First-principles data

When Ta2Si (Ibam) (under -1% of biaxial strain in the (100) plane) is calculated with DFT (LDA), the lattice constant a is 6.032 Å, the lattice constant b is 6.152 Å and the lattice constant c is 4.959 Å. We ran vdW-DF2 on a sheet of HfSeTe (P3m1) (2 layers) (remark: doubtful) and found that its work function is 5.01 eV. When a neutral vacancy on the Sn sublattice in monoclinic SnGe<sub>3</sub>SSe<sub>3</sub> (Pm) (32-atom cell, from the pure elements) is calculated with rVV10, the formation energy is 1.98 eV. When the FeB-type titanium monosilicide (010) surface (Pnma) (7.3 Å film) is calculated with DFT-PBE, the work function is 3.95 eV. When GaP (F-43m) is measured, the surface energy is 2 J/m² (single crystal, (111) face, indentation bend fracture). We ran PBEsol+D3(BJ) on the hexagonal gallium monophosphide (11-20) surface (5.8 Å film) (remark: doubtful: it includes the strain energy of another functional's geometry) and found that its surface energy is 1.12 J/m². When the (001) surface of KSbSe2 (P2/c) (12.5 Å film) is calculated with HSE06@PBE (remark: doubtful: the step to a band edge, which was taken from another method's bands, may not hold here), the calculated band gap is 1.80 eV. We ran DFT (LDA) on a neutral N vacancy (next to 1 Ge and 2 Si) in Ge3Si3N8 (P31c) (28-atom cell) and found that its calculated widest gap near the Fermi level is 1.552 eV and its calculated gap between filled and empty levels is 0.000 eV. We ran DFT-r2SCAN on orthorhombic Ga<sub>3</sub>AsN<sub>2</sub> (Cmc2<sub>1</sub>) and found that its lattice constant a is 10.37 Å, its lattice constant b is 5.937 Å and its lattice constant c is 5.601 Å.